First-principles data

According to hybrid DFT (HSE06), B on C's site with added H near the interface of SiO2 on the polar faces of 4H-SiC (3.8 Å into the 4H-SiC from interface 1, the Si face, (0001), of 4H-SiC against SiO2) (remark: one site in one model; the passivant doesn't stay bonded at the defect; this method missed its lab check) has a trap energy ET − EV for the 0/-2 transition, with EV of 4H-SiC of 2.85 eV.